DFT results

| Compound | Space group | Method | Calculated band gap [eV] |
|---|---|---|---|
| CaLu2S4 | Pnma | HSE06 | 2.43 |
| Rb3ThPu2Te6 | C2/m | HSE06 | 0.15 |
| Y3SbAs2 | Immm | HSE06 | 0.00 |
| Li2IrCuH6 | P-3m1 | r2SCAN | 1.28 |